First-principles data

- monoclinic HfO2 (P21/c), N on O's site next to interstitial Cu, in its lowest form at each charge: HSE06 (remark: not checked against measurements) ΔE^f (q = 0, hydrostatic, ΔV/V_0 = -1.5%) 151 meV, ΔE^f (q = 0, hydrostatic, ΔV/V_0 = +1.5%) -141 meV, change in defect formation energy at -2% biaxial strain in the (001) plane for charge state 0 289 meV, change in defect formation energy at +2% biaxial strain in the (001) plane for charge state 0 -254 meV, change in defect formation energy at -1% strain under uniaxial stress along [100], charge state 0 53 meV, change in defect formation energy at +1% strain under uniaxial stress along [100], charge state 0 -48 meV
- gaseous Ni(CO), name: carbonylnickel: ωB97M-V//ωB97X-D3(BJ) Ni 4s character of the excess-electron orbital in the relaxed anion 45 %, C 2s character of the excess-electron orbital in the relaxed anion 10 %, Ni 3d character of the excess-electron orbital in the relaxed anion 8 %, fraction of the excess-electron orbital not spanned by the occupied free-atom shells at the anion equilibrium geometry 38 %, r.m.s. radius of the attached electron's orbital in the geometry-optimised anion 2.4 Å
- pristine Cu(111), reaction CoCp2 → C10H9Co* + H* (by C-H scission; CoCp2 = bis(cyclopentadienyl)cobalt) at a full inhibitor layer of butanethiol (bound by BuSH → C4H9S* + ½ H2; 6.1 per nm²), A = 1.48 nm², P = 10 Pa: transition-state theory on rev-vdW-DF2//r²SCAN+rVV10 (remark: not checked against measurements; a structure isn't fully relaxed; a surface atom is drawn up, over an unknown barrier; from a constrained structure, not a true saddle; includes a rearrangement of the surface; the inhibitors move aside, over an unknown barrier; with estimated vibrations) decadic logarithm of the rate coefficient in s⁻¹ for reaction out of the adsorbed state at 250 °C -26.0
- CoSn-type NiIn: r2SCAN length of lattice vector a 5.218 Å, c 4.332 Å [experimental value: a = 5.25 Å (CoSn type (B35))]
- 4H-SiC, Si-site Cu, 4H polytype, charge 0, spin 3/2, on the hexagonal site of Si, about C3v symmetry, nucleus: Si with 4 C at 1.86 to 1.90 Å, 3.1 Å from the atom with the most spin, mean of 3 alike: PBEsol on HSE06 geometries (remark: the isotropic part lacks core polarization) isotropic hyperfine constant a(²⁹Si) 1.95 MHz, ²⁹Si dipolar hyperfine coupling T (A∥ = a_iso + 2T) -0.65 MHz
- OH-covered SiO2 (0001) surface (α-quartz model) with 9.7 silanediol-type hydroxyls per nm², counted as OH, etch step (*O)Si(OH)3 + HCOOH(g) → *OH + Si(OCHO)(OH)3(g) (HCOOH breaking the last Si-O back bond; once the site has reacted with 1 H2O), 1.44 nm² surface cell: ωB97M-V//r²SCAN+rVV10 (remark: not checked against measurements) adsorption energy of the reactant in the initial state, negative when bound -0.69 eV, reaction energy at infinite separation of both reactants and products 0.99 eV, ΔE_rxn (separated reactants → adsorbed products, before desorption) -0.16 eV, energy of the desorbed gaseous product relative to its adsorbed state 1.15 eV
- dissociation of adsorbed SiH2OH into adsorbed SiHOH and H on Mo(111): rev-vdW-DF2 Si–H distance in the transition state, breaking bond 1.81 Å, ν_imag of the transition state (magnitude, slab frozen) 524 cm⁻¹, net QTAIM charge on the adsorbate in the transition state -0.80 e, ZPE(TS) − ZPE(reactant state) -0.05 eV
- nitrogen substituting for oxygen in amorphous InGaZnO4 with a low density of 4.75 g/cm³, on a fourfold-coordinated O site with Zn (1.95, 2.00, 2.05 Å) and In (2.06 Å) neighbors in the pristine host: HSE06 (remark: a learned potential made the glass; not checked against measurements, and a related check on crystals missed; one site in one model) ΔE_rxn of O vacancy filling (½N2 reference, charge 0 → -1, E_F = E_C, negative when favored) 0.82 eV, ΔE_rxn of O vacancy filling (½N2 reference, charge +2 → -1, E_F = E_C, negative when favored) 0.49 eV
- wurtzite Al0.75Sc0.25N with 8.33% Gd on the cation sublattice, zero pressure, one Al32Sc12Gd4N48 SQS: r²SCAN+rVV10 average Z*_Born(Al) for directions perpendicular to c 2.64 e, mean Born dynamical charge of Al along [0001] or [001] (c axis) 2.74 e, average Z*_Born(Gd) for directions perpendicular to c 3.18 e, mean Born dynamical charge of Gd along [0001] or [001] (c axis) 3.34 e, average Z*_Born(Sc) for directions perpendicular to c 3.03 e, mean Born dynamical charge of Sc along [0001] or [001] (c axis) 3.30 e
- charge-compensated Y/Ge co-doped polar orthorhombic Hf0.5Zr0.5O2 (Pca2_1) with Y on 12.5% and Ge on 6.25% of cation sites and vacancies on 3.12% of O sites, zero stress, single Hf13Zr13Y4Ge2O62 SQS, homogeneous polarization switching via the tetragonal phase: HSE06 on r²SCAN+rVV10 geometries (remark: not checked against measurements; the tetragonal structure is distorted; the reversed state isn't stable) E_b to reach the tetragonal phase 16.0 meV per formula unit
- reaction star-C4* → CCC* + C* on Al/Ir-terminated IrAl(110), star-C4: three bare carbon atoms around a fourth: RPBE//rev-vdW-DF2 forward barrier E_a,fwd, referenced to the adsorbed reactant 0.74 eV
- 5-layer stack of BN in Ab Ca Bc Cb Ba stacking, stacking listed bottom to top, anions in uppercase: LDA (remark: not checked against measurements) lattice constant (fixed at the monolayer value) 2.489 Å, electrostatic potential difference (vacuum above minus vacuum below) -147.6 mV, out-of-plane 2D polarization (positive upward) -1.307 pC/m